Formula	Case	Method	Remark	BE(C 1s) relative to E_vac of the surface prior to adsorption (single-line experimental calibration) [eV]
low-cristobalite SiO2 (101) facet terminated by single silanols at 4.9/nm²	C atom (bonded to H, 2 C and Al; one of 3 alike) of intact adsorbed Al(iPr)3, surface coverage 0.61 nm⁻²	r2SCAN ΔSCF on r2SCAN+rVV10 geometries	its lab check passed, but had no case like this	288.46